Computed values

DFT-r2SCAN gives SrAg2S2 (strontium silver sulfide) (I41/amd, tetragonal) an enthalpy of formation of -1.06 eV per atom. DFT-r2SCAN predicts that Y10OsAl3 (P63/mmc) has an enthalpy of formation of -0.29 eV per atom. DFT-r2SCAN predicts that intermetallic Rh4ZnAl3 (I4/mmm, tetragonal) has an enthalpy of formation of -1.04 eV per atom. DFT-r2SCAN predicts that Pd2AgGa6 (C2/m) has an enthalpy of formation of -0.22 eV per atom. DFT-r2SCAN gives dimagnesium silicate (Mg2SiO4) (P-3m1, trigonal) an enthalpy of formation of -3.01 eV per atom. Experiment gives Mg2SiO4 (forsterite, Pnma) a formation enthalpy of -520.4 kcal/mol (298 K). r2SCAN+rVV10 predicts that C8H7N3S2 (P212121, orthorhombic) has an enthalpy of formation of -0.07 eV per atom. r2SCAN+rVV10 gives C14S4F8 (P21/c) an enthalpy of formation of -0.44 eV per atom. DFT-r2SCAN predicts that intermetallic MnAg5Au6 (Immm, orthorhombic) has an enthalpy of formation of -0.12 eV per atom. r2SCAN+rVV10 gives Mn2Ga2S5 (P-3m1) an enthalpy of formation of -0.94 eV per atom. r2SCAN+U gives Fe2OF3 (Amm2) an enthalpy of formation of -2.30 eV per atom. DFT-r2SCAN predicts that intermetallic VPt2Au (P4/mmm, tetragonal) has an enthalpy of formation of -0.41 eV per atom. DFT-r2SCAN predicts that MgSc6Se8 (magnesium scandium selenide) (Fm-3m, cubic) has an enthalpy of formation of -1.84 eV per atom.